First-principles data

Crystal  Symmetry  Method  DD-r2SCANH minimum direct gap minus fundamental gap [eV]
NbO5As  #9  DD-r2SCANH with spin-orbit coupling  0.04